First-principles data

Within PET-OMAD-S+D3(BJ) (machine-learned potential), ScAlB10N12 in Imm2 is found to have a volume per atom of 9 Å^3/atom.